First-principles data

Sc6In2N (Fm-3m) | PBEsol | Poisson's ratio (Hill average) 0.226 | longitudinal speed of sound in a polycrystal 5.648 km/s | transverse speed of sound in a polycrystal 3.360 km/s | elastic Debye temperature 410.5 K
ZrAu3S4 (P-43m) | r2SCAN | Poisson's ratio (Hill average) 0.305 | longitudinal speed of sound in a polycrystal 2.657 km/s